Formula; Space group; Case; Theory; Energy of formation [eV per atom]
Mg₄BaSi₃; P4/mmm; -; r2SCAN+rVV10; -0.35
In₃Tl₃Er₂; Pmmm; -; r2SCAN+rVV10; -0.39
Ga₂Ge₂O₇; C2/c; -; hybrid DFT (HSE06); -1.80
Ni₈P₃; R3̄c; -; DFT (r2SCAN); -0.46
TiS3; P21/m; -; vdW-DF-cx; -1.10
CuZrSi; Pnma; -; DFT (r2SCAN); -0.71
SrMg6In4; P-6m2; -; r2SCAN+rVV10; -0.23
AlSiCN; P3m1; treated as non-magnetic; hybrid DFT (HSE06); -0.56